crystal & symmetry & system & functional & remark & surface energy [J/m2] \\
\hline
beta-O7Si2Y2 & C2/m & (2 0 -1)-oriented surface & DFT-r2SCAN & - & 1.24 \\
Cu7Zn16Zr6 & Fm-3m & (2 1 1)-oriented surface & DFT-r2SCAN & - & 1.77 \\
CuS2Sc & P3m1 & (10-13)-oriented surface & r²SCAN+rVV10 & - & 0.78 \\
AuGa12Y4 & Im-3m & (1 1 0)-oriented surface & DFT-r2SCAN & - & 0.98 \\
Fe13Ge2 & P-1 & (-2 1 1)-oriented surface & DFT-PBEsol & - & 2.54 \\
fluorite CdF2 & Fm-3m & (1 1 1)-oriented surface & DFT-r2SCAN & - & 0.48 \\
Co2SiO4 & Imma & (001) surface & DFT-r2SCAN & - & 1.21 \\
DyInPd & P-62m & (11-21)-oriented surface & DFT-r2SCAN & - & 1.15 \\
LaSi6Th2 & P6/mmm & (10-10)-oriented surface & DFT-r2SCAN & - & 0.88 \\
Ca2Ge & Pnma & (0 0 1)-oriented surface & DFT-r2SCAN & - & 0.72 \\
MgN2Sn & Pna21 & (1 1 0)-oriented surface & DFT-r2SCAN & - & 1.77 \\
K2TiS3 & C2/c & (11-1) surface & DFT-r2SCAN & - & 0.24 \\
BI3 & P63/m & (12-30)-oriented surface & r²SCAN+rVV10 & - & 0.14 \\
GeHgS & P21/m & (1 0 -1)-oriented surface & r²SCAN+rVV10 & - & 0.27 \\
ReTi2 & I4/mmm & (0 0 1)-oriented surface & DFT-PBEsol & - & 1.65 \\
LiNiPO4 & Pnma & (011) surface & r²SCAN+U & - & 1.00 \\
1T-HfS2 & P-3m1 & (0001)-oriented surface & r²SCAN+rVV10 & - & 0.16 \\
InSc3 & Pm-3m & (1 1 1)-oriented surface & DFT-r2SCAN & - & 1.18 \\
Heusler Co2FeGa & - & (1 1 0)-oriented surface & DFT-r2SCAN & - & 2.23 \\
Fe2W & P63/mmc & (0001)-oriented surface & DFT-r2SCAN & - & 2.96 \\
BaCaPb & Pnma & (101) surface & DFT-r2SCAN & - & 0.55 \\
CoSiZr & Pnma & (2 1 0)-oriented surface & DFT-r2SCAN & - & 2.17 \\
chalcopyrite GeSb2Zn & - & (1 0 0)-oriented surface & r²SCAN+rVV10 & - & 0.71 \\
Au7Tl2 & R-3m & (11-29)-oriented surface & DFT-r2SCAN & perhaps lowered by a distortion & 0.63 \\
Ba4FeNbO8 & P21/c & (1 0 1)-oriented surface & DFT-r2SCAN & - & 0.69 \\
Ge3NiTh & P2/m & (1 1 1)-oriented surface, NM calculation & DFT-r2SCAN & perhaps lowered by a distortion & 0.95 \\
Sc3IrC4 & C2/m & (111) surface & DFT-r2SCAN & - & 2.11 \\
Cl3KSr & R-3 & (10-14)-oriented surface & r²SCAN+rVV10 & - & 0.27 \\
AlCMn2 & P63/mmc & (10-12)-oriented surface & DFT-r2SCAN & - & 1.86 \\
ScNi3 & Pm-3m & (221) surface & DFT-r2SCAN & - & 2.12 \\
Nd2Fe15Co2 & R-3m & (01-12) surface & DFT-r2SCAN & - & 1.99 \\
GeHoTi & P4/nmm & (0 0 1)-oriented surface & DFT-r2SCAN & - & 0.85 \\